transition-state theory on RPBE with r²SCAN+rVV10's prefactor run on one adsorbed Al atom on a (111)-oriented Cu substrate compressed by 3% along both in-plane directions (remark: not checked against measurements; only a scale, as the barrier is under 3 kT) finished: rate constant k_hop(25 °C) per path, easiest direction = 5.2e+11 s⁻¹, rate constant k_hop(100 °C) per path, easiest direction = 7.2e+11 s⁻¹, rate constant k_hop(250 °C) per path, easiest direction = 1e+12 s⁻¹, rate constant k_hop(400 °C) per path, easiest direction = 1.2e+12 s⁻¹
harmonic transition-state theory on rev-vdW-DF2 run on CH₂CHO* → CH₂CO* + H* on Pt(111) (remark: this method missed its lab check on barriers) finished: log10(k_f/s⁻¹) at 200 °C = 10.8, log10(k_f/s⁻¹) at 300 °C = 11.2, log10(k_f/s⁻¹) at 400 °C = 11.5, log₁₀(k_−1/s⁻¹), reverse step, per site with θ = 1 for each reacting adsorbate, T = 300 °C = 4.3
harmonic transition-state theory on optB88-vdW//rev-vdW-DF2 run on the reaction acac* + N2H4* → Hacac* + NH2NH* on Ir(100), Hacac: acetylacetone (enol), acac: acetylacetonate (remark: the same calculation in rev-vdW-DF2 missed its lab check on barriers; the barrier may be too low, as DFT didn't follow the whole path) finished: log10 k_fwd (s⁻¹ per site, unit coverages) at 200 °C = 6.6, log10 k_fwd (s⁻¹ per site, unit coverages) at 300 °C = 7.8, log10 k_fwd (s⁻¹ per site, unit coverages) at 400 °C = 8.6, log₁₀(k_−1/s⁻¹), reverse step, per site with θ = 1 for each reacting adsorbate, T = 300 °C = 6.3
DFT-PBEsol run on diffusion of the pair of substitutional Ru and a vacancy on Cu sites along the (112)[1-10] symmetric tilt grain boundary in θ-CuAl2 (remark: not checked against measurements) finished: segregation energy of the defect from the CuAl₂ lattice interior (negative = trapped at the boundary) = -1.54 eV
DFT-r2SCAN run on amorphous In-Ga oxide (In:Ga = 1:2), O atom (bonded to 2 In and 1 Ga; 3.69 Å from the defect) at an O vacancy holding one H (charge -1; as H on metal; the missing O was bonded to 1 In and 3 Ga; nearest metals Ga at 1.4 Å, Ga at 2.0 Å, Ga at 2.3 Å, In at 3.1 Å and Ga at 3.3 Å) (remark: not checked against measurements; a learned potential made the glass; metals trap two of the electrons, and in HSE06 such forms are almost never as stable as charge +1; without the cell's charged background, about 0.2 eV higher per unit of positive charge; with the core hole its sign may differ) finished: initial-state O 1s core-level binding energy shift relative to the O average in the defect-free film = -0.40 eV, initial-state chemical shift of the O 1s XPS binding energy from the same atom's defect-free value = -0.11 eV
PBE0-D3(BJ)/SMD//B3LYP-D4 run on aqueous cleavage of the Si-O bond of Si(OH)3-OB(OH)3⁻ (a cluster model of borosilicate glass) by H3PO4 with H3O⁺, explicit solvation by 3 extra waters, 1 molar etchant in preassociated form, associative channel, distinct from the lowest channel identified (remark: this method missed its lab check) finished: effective activation Gibbs energy at 25 °C (maximum rise above the lowest preceding minimum, reactants included) = 61.7 kJ mol⁻¹
harmonic transition-state theory on rev-vdW-DF2 run on MoO(OH)Cl₂* + H* → MoOCl₂* + H₂O* reaction on the tetragonal polymorph of MoSi₂, (110) surface, Mo/Si-terminated (remark: this method missed its lab check on barriers; the saddle is only one stage's, and another may be higher; DFT didn't follow the whole path) finished: log10 k_fwd (s⁻¹ per site, unit coverages) at 200 °C = -2.0, log10 k_fwd (s⁻¹ per site, unit coverages) at 300 °C = 0.6, log10 k_fwd (s⁻¹ per site, unit coverages) at 400 °C = 2.4, log₁₀(k_−1/s⁻¹), reverse step, per site with θ = 1 for each reacting adsorbate, T = 300 °C = 5.3
DFT-r2SCAN run on a Si vacancy near the interface of Si3N4 on Si(111), 3.7 Å into the Si from interface 1, at a site bonded to 4 Si (remark: one site in one model; the defect moves or rebonds away from this site; the same calculation in HSE06 missed its lab check) finished: (0/-1) charge transition level above the Si VBM = 0.66 eV
r²SCAN ΔSCF on r²SCAN+rVV10 geometries run on clean Al(111), Co atom (in C5H5Co; bonded to 5 C, and to 4 Al of the surface) of the adsorbed product of the step Co(C5H5)(CO)* → Co(C5H5)* + CO* (earlier: CoCp(CO)2 dissociates at its bond to CO), 0.91 nm⁻² coverage (remark: its lab check passed, but had no case like this; its calibration, in a metal, may not carry over; the product may have lower forms; less sure for a transition metal in a compound) finished: Co 2p3/2 core-level binding energy relative to E_F (calibrated against one experimental peak) = 778.51 eV
binary-encounter-Bethe (BEB) theory on G0W0 levels//ωB97X-D3(BJ) run on gaseous Mg(OH)(OiPr), name: hydroxo(isopropoxo)magnesium (remark: not checked against measurements) finished: total electron-impact ionization cross section at 70 eV = 15.6 Å², total electron-impact ionization cross section at 100 eV = 15.2 Å², total electron-impact ionization cross section at 200 eV = 12.2 Å², total electron-impact ionization cross section at 500 eV = 7.23 Å², total electron-impact ionization cross section at 1000 eV = 4.40 Å²
binary-encounter-Bethe (BEB) theory on Hartree-Fock orbitals with an ωB97M-V threshold run on gaseous SbCl2(NEt2), name: dichloro(diethylamido)antimony (remark: not checked against measurements) finished: k_iz (Maxwellian, T_e = 2 eV) = 5.5e-16 m³/s, k_iz (Maxwellian, T_e = 3 eV) = 4.4e-15 m³/s, k_iz (Maxwellian, T_e = 5 eV) = 2.9e-14 m³/s, k_iz (Maxwellian, T_e = 10 eV) = 1.6e-13 m³/s
r²SCAN+rVV10 run on Ba substituting for Pb at the head-to-tail 90° (101) domain wall in tetragonal PbTiO₃, charge: 0, defect position (nonpolar parent cell): (0, 0, 0), domain-wall area per defect: 89 Å² (remark: not checked against measurements) finished: binding energy of the defect to the domain wall, positive for attraction = 0.081 eV, abs(ΔE) between the two domains = 0.000 eV